{"formula": "orthorhombic NbTe5", "sg": "Cmcm, #63", "xc": "r2SCAN+rVV10", "flatness of the crystal's equilibrium form": 1.75, "largest {hkl} Wulff area fraction [%]": 45, "⟨γ⟩_Wulff [J/m²]": 0.24, "formation energy E_f of 5 nm NPs [eV per atom]": -0.188, "degree of sphericity of the equilibrium crystal habit": 0.81}